PtSn3SiO4 [R3m] was studied in r2SCAN+rVV10, where its formation energy from the elements equals -1.77 eV/atom. Ir2ZnGe3 [Pn-3m, no. 224] was studied in r2SCAN, where its formation energy from the elements equals -0.20 eV/atom.